Computed values

Compound	Symmetry	System	Functional	Lowest direct E<sub>g</sub>^QP (G0W0 from r2SCAN) [eV]	E<sub>g</sub>,dir − E<sub>g</sub> (G0W0 on r2SCAN) [eV]	experimental value
La<sub>8</sub>PdTa<sub>6</sub>WO<sub>32</sub>	P1	start: r²SCAN	G₀W₀@r²SCAN	2.40	0.04	-
Zn<sub>8</sub>(NH<sub>2</sub>)<sub>3</sub>(OH)<sub>2</sub>F<sub>11</sub>	P1	start: r²SCAN	G₀W₀@r²SCAN	6.74	0.12	-
HfZrSe<sub>3</sub>S	P3m1	start: r²SCAN	G₀W₀@r²SCAN	2.19	0.77	-
C-type scandium sesquioxide	-	start: r²SCAN	G₀W₀@r²SCAN	6.54	0.00	band gap 6.0 eV (approximate)
ordered Mg<sub>0.75</sub>Zn<sub>0.25</sub>Te	P-43m	start: r²SCAN	G₀W₀@r²SCAN	3.48	0.00	-
chalcopyrite lithium aluminum ditelluride	-	start: r²SCAN	G₀W₀@r²SCAN	3.62	0.00	-
BeAl2O4	Pnma	start: r²SCAN	G₀W₀@r²SCAN	10.03	0.00	band gap 9.0 eV (chrysoberyl, single crystal)
Ba6In2O8(O2)	I4/m	start: r²SCAN	G₀W₀@r²SCAN	4.72	0.08	-
Ca<sub>8</sub>Ga<sub>12</sub>O<sub>25</sub>(O<sub>2</sub>)	R3m	start: r²SCAN	G₀W₀@r²SCAN	5.69	0.08	-
MgPdO<sub>3</sub>	R-3	-	G₀W₀@r²SCAN	3.32	0.08	-
YAl<sub>3</sub>N<sub>4</sub>	Pmc2<sub>1</sub>	start: r²SCAN	G₀W₀@r²SCAN	4.41	0.12	-
Ti<sub>2</sub>Ta<sub>2</sub>O<sub>9</sub>	C2/c	start: r²SCAN	G₀W₀@r²SCAN	4.03	0.00	-